Q: What does r2SCAN give for ScZnGaAl [Pmmm]?
A: The a is 4.001 Å, the b-axis length is 4.043 Å and the length of lattice vector c is 4.095 Å.

Task: estimate the r2SCAN result for Li substituting for Cu in Pt2CuAl [Pmmm] (1 in 8).
Answer: density of states within about 0.4 eV of the Fermi energy 0.236 states/eV per atom

Q: What does HISS give for a (010)-oriented surface of Co1 La1 N3 [C2/m] (6.0 Å film)?
A: The theoretical lowest direct bandgap is 1.145 eV.

Task: estimate the HSE06+BSE result for a 2D sheet of Pt1 S2 Se2 Sn1 [C2/m] (1 layer).
Answer: E$_b$ (lowest direct exciton) 0.678 eV and optical gap (lowest bright exciton) 1.849 eV